[r2SCAN+rVV10] wurtzite AlN co-doped with Mg (16.7% of cation sites) and Si (16.7% of cation sites), (0001) growth plane, -1% biaxial strain, one quasi-random Al32Mg8Si8N48 simulation cell, free of domain walls (remark: this method missed its lab check): piezoelectric constant d33,f of a clamped film (along its normal) = 3.37 pm/V
[r2SCAN+rVV10] Sc-doped wurtzite AlN with Sc on 33.3% of cation sites, (0001) growth plane, -2% biaxial strain, one quasi-random Al32Sc16N48 simulation cell, free of domain walls (remark: not checked against measurements): piezoelectric constant d33,f of a clamped film (along its normal) = 6.85 pm/V